DFT (r2SCAN) predicts that tantalum oxide (TaO) [R-3m, no. 166] (at 8 GPa) has a density of states N(E) averaged over approximately EF ± 0.2 eV of 0.391 states/eV per atom and a ⟨vF⟩ of 8.404 10⁵ m/s. DFT (r2SCAN) gives In4N3P [P-43m, no. 215] a minimum optical phonon frequency ω_min at the Γ point (imaginary modes negative) of 97.73 cm-1, an average lattice thermal conductivity at 300 K of 34.40 W/(m·K) and an average lattice thermal conductivity of the isotopically pure crystal at 300 K of 34.51 W/(m·K). LDA (VWN) gives nickel aluminum phosphide (NiAlP) [F-43m, no. 216] a calculated bandgap energy of 0.00 eV. DFT-PBEsol gives KInSe2 [P-3m1] (remark: without LO-TO splitting) a highest-frequency Γ mode without LO–TO splitting of 194 cm-1.